Calculated properties

Within r²SCAN, Ba5Al5Pb (P-6m2) is found to have an interband contribution to ε2 at 0.5 eV of 16, an interband contribution to ε2 at 0.75 eV of 18, an interband contribution to ε2 at 1 eV of 29, an interband contribution to ε2 at 1.25 eV of 26, an interband contribution to ε2 at 1.5 eV of 19 and an interband contribution to ε2 at 2 eV of 19.
Within r²SCAN, Pd4Zn3In2 (C2/m) is found to have an interband contribution to ε2 at 0.5 eV of 41, an interband contribution to ε2 at 0.75 eV of 25, an interband contribution to ε2 at 1 eV of 19, an interband contribution to ε2 at 1.25 eV of 15, an interband contribution to ε2 at 1.5 eV of 13 and an interband contribution to ε2 at 2 eV of 7.8.
Within r²SCAN, HoCoSi2 (Cmcm) is found to have an interband contribution to ε2 at 3 eV of 12 and an interband contribution to ε2 at 5 eV of 9.5.
Within r²SCAN, ScMg4Cu5 (P4/mmm) is found to have an interband contribution to ε2 at 3 eV of 6.7 and an interband contribution to ε2 at 5 eV of 3.8.